According to rev-vdW-DF2//r²SCAN+rVV10, the reaction EtSH → SEt* + H* (by S-H scission, opening one of the surface's Si-O bonds; EtSH = ethanethiol) on methylated a-SiO2 (SiOCH model) with 2.8 Si-CH3 and 1.4 OH per nm² (lateral cell area: 1.45 nm²) (remark: r2SCAN+rVV10 missed its lab check on barriers; one patch of a glass that a learned potential made; the slab may have a lower form) has an activation barrier (from the adsorbed state) of 1.52 eV and a transition-state energy (relative to the separated reactants) of 0.91 eV. At the ωB97M-V//r²SCAN+rVV10 with a CCSD(T) cluster correction level, the etch step (*Si)2(*SiH)SiF + HF(g) + NH3(g) → (*Si)2SiF2 + *SiH2 + NH3(g) (HF breaking the Si-Si dimer bond, with NH3 as the proton's relay) on Si(100)-(2×1), with one H on each dimer atom (1.18 nm² cell) (remark: r2SCAN+rVV10 missed its lab check on barriers; a higher saddle may lie on the way; the saddle covers only a later part of the step) shows an activation barrier (from the adsorbed state) of 0.54 eV and a transition-state energy (relative to the separated reactants) of -0.32 eV.